compound & case & method & remark & energy of mixing from Zr4N4Cl3Br and Zr4N4Cl3I as such sheets [meV/atom] \\
\hline
Zr$_8$N$_8$Cl$_6$IBr & ultrathin sheet & PBE & doubtful: it includes the strain energy of another functional's geometry & 0.076 \\